First-principles data

Compound, Symmetry, Case, Functional, Remark, Result
monoclinic ZrPdSe₄, #10, -, WC, -, density of states within about 0.2 eV of the Fermi level 0.310 states/eV per atom
tetragonal Sr₃Ti₂SnO₉, #123, -, TPSS, -, volume 12.7 Å³ per atom
Cd2SSe, Cm, Cm order with 50% unlike pairs, Stillinger-Weber (force field), -, energy relative to the Cm order with 44% unlike pairs -0.776 meV/atom
hexagonal Cu₃Pb, #187, -, MACE-MPA-0 (machine-learned potential), -, lowest optical phonon at the zone centre (negative if imaginary) 82.78 cm⁻¹
orthorhombic In₃Al₂N₂Sb₃, #44, -, DFT (PBE), -, energy of formation 0.10 eV per atom
Na3SbS4, I-43m, -, DFT-LDA, -, shear modulus (Hill average) 11.48 GPa; Young's modulus (Hill average) 30.59 GPa; elastic constant C11 53.92 GPa; elastic constant C12 18.45 GPa; elastic constant C44 8.52 GPa
CuAu-ordered InGaSb₂, -, -, DFT (PBE), -, volume 33.2 Å³ per atom
tetragonal CoPtNi₂Al₄, #139, -, SevenNet-l3i5 (machine-learned potential), -, elastic constant C44 75.72 GPa
tetragonal MgSn₅O₆, #99, +0.8% biaxial strain in the (001) plane, PBE+D3(BJ), -, "hole mass (harmonic mean over directions) 1.505 m_e; energy relative to the unstrained cell 1.023 meV/atom; mean in-plane stress, positive in tension 1.304 GPa"
antifluorite dipotassium selenide, -, -, GW (G₀W₀@PBE), -, calculated band gap 3.73 eV
orthorhombic In₆P₅As, #21, -, DFT (PBEsol), -, hole mass (harmonic mean over directions) 0.082 m_e
cubic W₂CoSi, #216, -, r2SCAN meta-GGA, doubtful: it includes the strain energy of another functional's geometry, energy of formation 0.14 eV per atom